DFT results

r2SCAN gives a (121̄)-oriented monoclinic LaPr₃Ga₄O₁₂ surface (Pm, no. 6) a surface energy of 1.31 J/m2.

r2SCAN gives a (130)-oriented orthorhombic Ba₄BiS₂ surface (Cmcm, no. 63) a surface energy of 0.37 J/m2.

r2SCAN+rVV10 gives a (100)-oriented orthorhombic C₈N₂F₄ surface (P2₁2₁2₁, no. 19) a surface energy of 0.17 J/m2.

r2SCAN gives the (111) surface of Sr2Ir2In (C2/c) a surface energy of 0.97 J/m2.

r2SCAN+rVV10 predicts that a (112)-oriented monoclinic LiBi₄Nb₃O₁₄ surface (C2/c, no. 15) has a surface energy of 0.90 J/m2.

r2SCAN+U gives a (101̄4)-oriented rhombohedral nickel stannate surface (R3̄, no. 148) a surface energy of 1.26 J/m2.

r2SCAN gives a (101̄)-oriented monoclinic CaCu₄P₂ surface (P2₁/c, no. 14) a surface energy of 0.92 J/m2.

r2SCAN+rVV10 predicts that a (102)-oriented tetragonal Ag₂GaBSe₄ surface (I4̄, no. 82) has a surface energy of 0.48 J/m2.